## reaction AlI$_3$* → AlI$_2$* + I* on Al/Ni-terminated NiAl(110) precovered with 3.7 (Cp) per nm², 1.64 nm² cell
r²SCAN+rVV10//rev-vdW-DF2 results
remark: the same calculation in rev-vdW-DF2 missed its lab check on clean surfaces' barriers; an adsorbed state may be short-lived; it may split as it lands; the barrier may be too high, as the path starts above the reactants' lowest state; the saddle has no imaginary mode on a rigid slab
activation barrier from the adsorbed reactant: 1.63 eV